2×1-reconstructed clean Si(001) surface at −3.0% biaxial in-plane strain, reaction Pb (adatom) + Si (top layer) → Pb (top layer) + Si (adatom) (incorporation of an adatom), surface cell area 2.22 nm²
functional: r2SCAN+rVV10
avg. Pb-substrate bond distance (adatom): 2.85 Å
mean Pb-host bond distance (Pb in the surface layer): 2.76 Å

clean Ge(001)-(2×1) surface, neutral Pb atom on Ge's site, surface cell area 1.28 nm²
functional: r2SCAN+rVV10
average bond length between Pb in the outermost atomic layer and its host neighbors: 2.82 Å
bond length averaged over all bonds from a second-atomic-layer Pb atom to the host lattice: 2.75 Å
average length of the Pb–host bonds in the third atomic layer, in the trough between dimer rows: 2.67 Å
mean host–Pb bond length for substitutional Pb in the fourth atomic layer between the dimer rows: 2.66 Å
average Pb–host bond length for Pb in the sixth atomic layer: 2.64 Å
average length of the Pb–host bonds in the ninth atomic layer: 2.63 Å